Computed values

[r2SCAN] PdPt (100) surface (space group P4/nmm, #129), 4.1 Å thick film (remark: doubtful: it includes the strain energy of another functional's geometry): surface energy σ = 1.99 J/m2
[PBE] Ta2TiC3 (10-10) surface (space group P-3m1, #164), 5.4 Å thick film: surface energy σ = 3.77 J/m2
[PBE] delafossite CuInO2 (space group R-3m, #166), neutral V_O defect, 28-site supercell, all Δμ = 0 relative to the elemental phases: E_f = 3.55 eV
[PBEsol] PtAuIn4 (11-20) surface (space group R-3m, #166), 4.6 Å thick film: DOS within ~0.2 eV of E_F = 0.525 states/eV per atom
[PBEsol] Ge2BiSb3Te8 (space group Cm, #8), isolated sheet, layer number N = 1 (remark: doubtful: it includes the strain energy of another functional's geometry): E_form = -0.08 eV per atom
[r²SCAN+D3(BJ)] SnSSe (space group P3m1), N substituting for S (site 2 of 3), 1 in 12: net μ_spin per cell = 1 Bohr magnetons, max. atomic spin moment m_s = 0.737 Bohr magnetons
[PBE] ordered Sc0.5Ga0.5N (space group R-3m, #166), Sn_Ga defect, 1 of 7 replaced: cell parameter a = 3.148 Å, lattice constant c = 15.19 Å, average bond length at the dopant site (6 nearest neighbors) = 2.207 Å, volume change per atom = 1.974 %
[PBEsol] Mg4AlSb (space group R-3m), (11-20) surface, 4.7 Å film: IP = 3.69 eV